DFT results

formula  space group  case  functional  remark  result
InGaPAs  Cm  -  DFT-LDA  doubtful: the gap is so narrow that the bands may be crossed or inverted  calculated smallest direct gap 0.079 eV
R8 Ge  R-3  +2.4% biaxial strain in the (0001) plane  r2SCAN meta-GGA  -  calculated band gap 0.00 eV
Hf3TiO8  I-42m  on the lattice of Hf3ZrO8  DFT (PBE)  without LO-TO splitting  highest zone-center phonon 710 cm⁻¹
rhombohedral Ti₂TaNbCo₈  R3m  +1.5% axial strain in the [112̄0] direction  MACE-MPA-0 (machine-learned potential)  -  volume 12.7 Å³ per atom
tetragonal FePt₂Ni₃  P4/mmm  -  DFT (PBEsol)  -  density of states within about 0.2 eV of the Fermi level 1.289 states/eV per atom; spin polarisation near the Fermi level -53.08 %; largest spin moment on one atom 2.742 μB
wurtzite-derived zinc silicon nitride  -  [100] axis strained by +1.5%, remaining dimensions unchanged  r2SCAN meta-GGA  -  electron effective mass 0.33 electron masses
monoclinic B₄N₃P  Cm  sheared by +3.6% between the [010] and [100] axes  r2SCAN meta-GGA  -  mean distance to the nearest neighbour 1.623 Å; shortest distance from B to its first shell of neighbours 1.580 Å; longest distance from B to its first shell of neighbours 1.797 Å
rhombohedral InAlO₃  R3c  -  r2SCAN meta-GGA  doubtful  hole mass (harmonic mean over directions) 2.741 m_e